Calculated properties

According to PET-MAD-S 1.6 (machine-learned potential), Si6Sn3Ge2C in P3 has a volume of 21.6 A^3/atom.
According to DFT-LDA, a free-standing 2D crystal of SnGeSe2 in Pmc2_1, orthorhombic (1 layer) (remark: doubtful) has an ionization potential of 5.10 eV.
At the DFT (PBEsol) level, the (110) surface of Fe2CoNi in P4/mmm (4.1 Å film) (remark: doubtful: the cells may differ in a second way, such as a distortion that only some of them made, so their differences needn't come from the stated change) shows a magnetic moment per atom of 2.04 Bohr magnetons per atom.
At the PW91 level, a neutral vacant hydrogen site (11-fold site) in cotunnite-type calcium dihydride (24-atom cell, Ca-rich) (remark: doubtful: it includes the strain energy of another functional's geometry) shows a defect formation energy of 0.35 eV.
At the r2SCAN meta-GGA level, the (100) surface of InAl2Sb3 in I-4m2 (6.7 Å film) shows a surface energy γ of 0.60 J/m2.
According to DFT (PBE), PbSnSTe(100) surface in Pmmn, orthorhombic (4.4 Å film) has an ionization potential of 4.10 eV.
At the DFT (PBE) level, HfSn2SiO8 in C2, monoclinic shows an average distance from Si to its 4 nearest neighbors of 1.643 Å and an average distance from Sn to its 4 nearest neighbors of 1.955 Å.
According to DFT (PBEsol), FeCoB2 in Pmn2_1, orthorhombic has a density of electronic states g(E) within roughly 0.4 eV on either side of the Fermi level of 0.671 states/eV per atom, a degree of spin polarisation around EF of -52.64 % and a highest spin magnetic moment among all atomic sites of 1.116 Bohr magnetons.
According to PBEsol+D3(BJ), the (010) surface of Cd3SeTe2 in Imm2 (6.7 Å film) (remark: doubtful: it includes the strain energy of another functional's geometry) has a surface energy γ of 0.56 J/m2.
At the MACE-MPA-0 (machine-learned potential) level, Sn5Sb in Cm, monoclinic shows a volume of 28.5 A^3/atom.
At the DFT-LDA level, ε-Ag3Sn(100) surface (9.6 Å film) shows a density of electronic states g(E) within roughly 0.2 eV on either side of the Fermi level of 0.237 states/eV per atom.
At the DFT (PBE) level, Sn2Ge2CSi7 in Cm, monoclinic (remark: doubtful: the cell and its end members may not have kept one structure) shows a mixing energy relative to Sn2Ge3Si7 and Sn2C3Si7 in the Cm structure of 56.82 meV atom⁻¹.